HSE06@PBE run on CdSnO2 (P4mm) finished: computed bandgap energy = 1.19 eV
GW (G0W0@PBE) run on GeSiN2O (Cm), -1.5% biaxial strain in the (001) plane finished: computed bandgap energy = 5.91 eV
HSE run on NaLi2H3 (P-3m1, no. 164) finished: computed bandgap energy = 4.88 eV
GGA-PBEsol run on SnCSi6 (P-42m, no. 111), -1.5% biaxial strain parallel to (001), zero out-of-plane strain finished: computed bandgap energy = 0.00 eV
PBE0 run on Li2S (Fm-3m, no. 225), under 4 GPa finished: computed bandgap energy = 4.98 eV
GGA-PBEsol run on TaVS5 (Pm, no. 6), under 12 GPa finished: computed bandgap energy = 0.00 eV
PBEsol+U run on tetragonal CaTiO3 (I4/mcm) finished: computed bandgap energy = 2.69 eV; vs observed: CaTiO3 (Pnma): band gap 3.5 eV (powder)
LDA run on CsRbGe2Br6 (Pm, no. 6), lattice fixed to that of CsRbGe2I6 finished: computed bandgap energy = 2.92 eV
GW (G0W0@PBE) run on InGa2N3 (I-4m2, no. 119), uniaxially strained by +2% along [001], zero transverse strain finished: computed bandgap energy = 1.29 eV
GW (G0W0@PBEsol) run on cubic BaTiO3, +1.6% (001) biaxial strain finished: computed bandgap energy = 3.02 eV; vs observed: unstrained BaTiO3 (Pm-3m): band gap 3.41 eV (thermal gap from high-temperature equilibrium conductivity (above 600 C), conductivity minimum vs PO2)
HSEsol run on ScIn2Al3N6 (P3m1, no. 156) finished: computed bandgap energy = 1.76 eV
TPSS run on Ge3N4 (I-43d, no. 220) finished: computed bandgap energy = 1.60 eV